Computed values

HSE06+D3(BJ) predicts that a vacancy on a Mo site near the interface of amorphous SiO2 on monolayer MoS2 (3.1 Å inside the 1L-MoS2 from interface 1, site with 6 bonds to S) (remark: one site in one model; includes a wider rearrangement of the stack; the carrier is trapped on other atoms nearby; a broken-symmetry spin state; this method missed its lab check) has a vertical -1 → -2 transition level above the valence band maximum of monolayer MoS2 of 2.08 eV, an E_relax after vertical transition (-1 → -2) of 0.75 eV, a vertical -2 → -1 transition level above the valence band maximum of monolayer MoS2 of 1.38 eV and a ΔQ (-1/-2) of 8.2 amu^½ Å.